Computed values

Ba3FeSb2O6 in P-3m1, (10-10) surface, 15.0 Å film
functional: vdW-DF
remark: not the ground state
total magnetic moment per atom: 0.34 μB/atom

Fe₂Pt₂V, thin film exposing the (001) face, about 8 Å thick ({110} on the underlying tetragonal axes)
functional: DFT (PBEsol)
remark: doubtful
total magnetic moment per atom: 0.87 μB/atom

CoNi₄Pt₅ in No. 123, (110)-oriented surface, 3.8 Å film
functional: AM05
total magnetic moment per atom: 0.70 μB/atom

Co₂PdSc₃ in No. 123, (110)-oriented surface, 6.7 Å film
functional: DFT-LDA
total magnetic moment per atom: 0.00 μB/atom

B₂GdRu₂ in No. 70, (010)-oriented surface, 8.9 Å film
functional: r2SCAN meta-GGA
total magnetic moment per atom: 1.41 μB/atom

Fe6BSi2 in P-62m
functional: MGGAC
total magnetic moment per atom: 1.50 μB/atom

Al₄CoIr₅ in No. 123
functional: HISS
total magnetic moment per atom: 0.26 μB/atom

Ge₂Mn₂Zr, thin film exposing the (100) face, about 8 Å thick (on the ordered crystal's own axes), with Ni for the outermost Mn
functional: HSE06 hybrid DFT
total magnetic moment per atom: 0.71 μB/atom

Ag₂Al₂Co in No. 160, (11-20)-oriented surface, 5.6 Å film
functional: r2SCAN meta-GGA
total magnetic moment per atom: 0.33 μB/atom

IrMnMoSi in No. 216, (110)-oriented surface, 6.3 Å film
functional: DFT (PBEsol)
remark: doubtful
total magnetic moment per atom: 0.62 μB/atom

O₈TiV₃ in No. 71
functional: GAM
total magnetic moment per atom: 0.25 μB/atom

epsilon-FeSi in P213, (001) surface, 8.8 Å film
functional: WC
total magnetic moment per atom: 0.35 μB/atom